DFT results

r²SCAN+rVV10 predicts that AgCl5Tc (space group #2) has a formation energy per atom of -0.9 eV per atom.
r²SCAN+U+rVV10 shifted to the HSE06 gap predicts that Br6GeV2 (space group #12) has a n∞ of 2.14, a high-frequency dielectric constant ε∞ of 4.60, a real refractive index (589 nm) of 2.23, a long-wavelength refractive-index anisotropy of 0.091, a birefringence Δn at 589 nm of 0.105 and an Abbe no. of 17.
r2SCAN predicts that Cu2GePdS4 (space group #121) has a Fermi-level DOS projected onto Cu 3d orbitals (per eV per Cu atom) of 0.38, a Fermi-level DOS projected onto Pd 4d orbitals (per eV per Pd atom) of 1.21, a Fermi-level DOS projected onto Ge 4s orbitals (per eV per Ge atom) of 0.019, a Fermi-level DOS projected onto Ge 4p orbitals (per eV per Ge atom) of 0.047 and a Fermi-level DOS projected onto S 3p orbitals (per eV per S atom) of 0.51.
r2SCAN gives AgCu3 (space group #12) a 400–700 nm absorption cross section per volume of a sphere in water in the small-particle limit of 28 μm²/μm³ and a 700–1350 nm absorption cross section per volume of a sphere in water in the small-particle limit of 1.4 μm²/μm³.
r2SCAN gives PdPtY2 (space group #11) a mean Bader charge on yttrium atoms of 1.70 e, a mean Bader charge on palladium atoms of -1.46 e and a mean Bader charge on platinum atoms of -1.94 e.
r²SCAN+rVV10 gives AsBa3N (space group #12) a mean Bader atomic volume of barium of 28.3 Å³, a mean Bader atomic volume of arsenic of 48.7 Å³ and a mean Bader atomic volume of nitrogen of 17.0 Å³.
r2SCAN predicts that HfPd2Zn (space group #139) has a hafnium 5d occupation number per atom of 3.1, an EF-referenced center of mass of the occupied Hf 5d partial DOS of -3.20 eV, a palladium 4d occupation number per atom of 9.3, an EF-referenced center of mass of the occupied Pd 4d partial DOS of -4.14 eV, a zinc 3d occupation number per atom of 9.9 and an EF-referenced center of mass of the occupied Zn 3d partial DOS of -7.87 eV.
HSE06 predicts that AmH3O3 (space group #176) has a calculated smallest valence-to-conduction band separation at the same k-point of 3.33 eV.